| crystal | case | method | remark | change in mean BE difference (O 1s minus In 3d) relative to crystalline In$_2$O$_3$, upper extreme of 7 quenched samples [eV] | 1σ of Δ⟨E$_B$(O 1s) − E$_B$(In 3d)⟩ over 7 quenched samples [eV] | ensemble-mean change over 7 quenched samples in the average O 1s minus Zn 2p binding-energy separation relative to crystalline ZnO [eV] | lowest value over 7 quenched samples of the change in the mean O 1s less Zn 2p binding-energy difference relative to crystalline ZnO [eV] | change in mean BE difference (O 1s minus Zn 2p) relative to crystalline ZnO, upper extreme of 7 quenched samples [eV] | 1σ of Δ⟨E$_B$(O 1s) − E$_B$(Zn 2p)⟩ over 7 quenched samples [eV] |
|---|---|---|---|---|---|---|---|---|---|
| amorphous InGaZnO_x (In/Ga/Zn molar ratio 10/1/1) | pristine | LAK ΔSCF on r2SCAN geometries | such values missed their lab check; a learned potential made the glass | -0.02 | 0.05 | -0.51 | -0.64 | -0.31 | 0.12 |